[PET-OMat-S (machine-learned potential)] RhTi₂Si₂ in #127, As(Si) defect, 1 in 12: substitution energy = 0.55 eV
[GGA-PBEsol] ordered In₀.₅Ga₀.₅P₀.₅As₀.₅ in #3, Cd(In) defect (site 1 of 2), 1 in 6: substitution energy = 0.81 eV
[r²SCAN] FeLiC₂O₆ in #148, F(O) defect, 1 in 24 (remark: not the ground state): lattice constant a = 4.644 Å, lattice constant c = 15.02 Å, mean distance from the doped site to its nearest neighbour = 1.419 Å, change in volume per atom = 1.240 %
[HSE] Al₄NiY₂Si₂(101) slab in #139, 8.0 Å film (remark: doubtful): density of states within about 0.2 eV of the Fermi level = 0.359 states/eV per atom
[PBEsol+DMFT] Al₃PtTiTa in #186: largest lasting moment of a d shell in the paramagnet = 0.223 μB, largest instantaneous moment of a d shell = 1.632 μB, mass enhancement of the quasiparticles = 1.097
[GGA-PBEsol] hcp nickel, Nb(Ni) defect, 1 in 36: density of states within about 0.4 eV of the Fermi level = 1.572 states/eV per atom, spin polarisation near the Fermi level = -61.04 %, largest spin moment on one atom = 0.678 μB
[r²SCAN] SnIn₂Mg₉ in #123, Vac(In)[0] defect, 24-atom cell: mean outward shift of the defect site's first shell of neighbours = 0.000 Å, largest shift of a host atom = 0.050 Å
[r²SCAN+rVV10+SOC] W₂V in #139: energy of formation = -0.09 eV per atom